First-principles data

## chalcopyrite copper indium diselenide (I-42d, tetragonal)
DFT (PBEsol) results
a-axis lattice constant: 5.767 angstrom
unit-cell parameter c: 11.61 angstrom
experimental value: a = 5.785, c = 11.57 Å (chalcopyrite, 298 K)

## MnP-type nickel monosilicide(001) surface (Pnma, orthorhombic), 11.3 Å thin film
DFT (LDA) results
DOS within ~0.2 eV of E_F: 0.363 states/eV per atom

## Ga2AlAs3(100) surface (Imm2, orthorhombic), 4.0 Å thin film
PET-OMAD-S (machine-learned potential) results
surface energy γ: 0.60 J m-2

## Mg2Zn3S3Se2 (R3m, rhombohedral)
DFT (PBEsol) results
hole effective mass m_h* harmonically averaged over directions: 0.400 m_0
shear modulus (VRH average): 22.70 GPa
Young's modulus (Voigt–Reuss–Hill average): 60.84 GPa
single-crystal elastic constant C11: 98.30 GPa
single-crystal elastic constant C12: 47.95 GPa

## HfZrCN (P3m1)
DFT (PBE) results
wavenumber of the lowest-lying optical phonon at the Brillouin zone centre (negative if imaginary): 156.5 cm-1

## Ga6Te5Se, 2D slab
DFT (PBEsol) results
mean distance to the closest neighbouring atom: 2.535 angstrom
z_max − z_min of the atomic positions: 5.061 angstrom
a-axis lattice constant: 6.930 angstrom
mean bond length at the Se site for 3-fold coordination: 2.492 angstrom
mean bond length at the Te site for 3-fold coordination: 2.661 angstrom

## HfNbC2 (P3m1, trigonal), Si substituting for C, 1 out of 18
DFT (PBEsol) results
substitution energy: 1.75 eV

## TiVSi4 (P21/m)
SCAN results
remark: doubtful: it includes the strain energy of another functional's geometry
formation energy: -0.38 eV atom⁻¹

## sinoite (disilicon dinitride oxide), (010) surface, 5.5 Å thin film
GLLB-SC results
theoretical direct gap E_g,dir: 5.474 eV

## magnesia (MgO) (P42/mnm, tetragonal)
PBEsol+D3(BJ) results
theoretical E_gap: 3.26 eV
experimental value: MgO (Fm-3m): band gap = 7.83 eV

## TlGaPAs (R3m), (11-20) surface, 6.2 Å film
DFT (LDA) results
surface energy γ: 0.68 J m-2

## Na3BiSe4 (I-43m, cubic), neutral Bi vacancy, 32-atom simulation cell
rSCAN results
remark: doubtful
M_tot per cell: 0.000 Bohr magnetons
maximum local spin moment: 0.000 Bohr magnetons

## CoCu3 (Pm-3m)
DFT (PBE) results
DOS within ~0.2 eV of E_F: 0.989 states/eV per atom
mean carrier speed at the Fermi energy: 2.310 10⁵ m/s
spin polarization around the Fermi energy: -69.48 %
maximum local spin moment: 1.316 Bohr magnetons

## zinc phosphide (Zn3P2) (Ia-3, cubic)
DFT (r2SCAN) results
formation energy: -0.24 eV atom⁻¹
experimental value: Zn3P2 (P42/nmc): formation enthalpy = -159.1 kJ/mol (298 K)

## beta-manganese monoboride(001) surface, 6.2 Å thin film
DFT (PBE) results
DOS within ~0.2 eV of E_F: 0.725 states/eV per atom
spin polarization around the Fermi energy: 22.49 %
maximum local spin moment: 2.494 Bohr magnetons

## scandium aluminate (ScAlO3) (R3c, rhombohedral)
MACE-MPA-0 (machine-learned potential) results
single-crystal elastic constant C44: 101.5 GPa
highest Γ-point phonon frequency of the simulation cell: 693.8 cm-1
isotropic Poisson ratio (VRH): 0.260
longitudinal sound speed in the polycrystalline material: 8.927 km s⁻¹
S-wave velocity of the polycrystalline material: 5.085 km s⁻¹
Debye temperature from elastic constants: 780.6 K
experimental value: ScAlO3 (Pnma): transverse speed of sound = 4.86 km/s (polycrystal, bulk density 4.15 g/cm3); ScAlO3 (perovskite, Pnma): longitudinal speed of sound = 10.08 km/s (isotropic aggregate)